Calculations on mercury(I) iodide in Pm3̄m (external pressure of 0.5 GPa) with DFT-LDA (remark: doubtful: it includes the strain energy of another functional's geometry) yield an enthalpy relative to the I4/mmm phase of 231.8 meV atom⁻¹.